We ran r²SCAN+rVV10 on a Sn dopant on a vanadium site in CoVO4 (space group C2/m) (site fraction 1/6) (remark: doubtful: it includes the strain energy of another functional's geometry) and found that its energy of substitution is 5.67 eV.
We ran r2SCAN on Sn substituting for Cr (next to 2 Cr and 6 V) in V3Cr3Mn2 (space group Pmmm) (1 in 12) and found that its energy of substitution is 1.19 eV.
We ran HSE06 on an Y dopant on a Ca site (8-fold site) in Ca2Ir2GaSi (space group P4mm) (site fraction 1/8) and found that its energy of substitution is -0.51 eV.
We ran PBEsol on a N dopant on an O site in La5Si3O (space group Fmmm) (site fraction 1/4) and found that its energy of substitution is 3.05 eV.
When a Ni dopant on an Ir site in IrRh7 (space group Fm-3m) (site fraction 1/4) is calculated with PBEsol, the energy of substitution is 0.10 eV.
We ran r²SCAN-L on a Hf dopant on a Sc site (next to 2 In and 10 Sc) in Sc7In (space group Fm-3m) (site fraction 1/28) (remark: doubtful: it includes the strain energy of another functional's geometry) and found that its energy of substitution is 0.25 eV.
We ran r2SCAN on Ag substituting for Cu in Cu2SnTe3 (space group Cm) (1 in 10) and found that its energy of substitution is 0.08 eV.
When Si substituting for Ga in In3Ga2AlAs6 (space group Pmm2) (1 in 4) is calculated with optB86b-vdW (remark: doubtful: it includes the strain energy of another functional's geometry), the energy of substitution is 1.11 eV.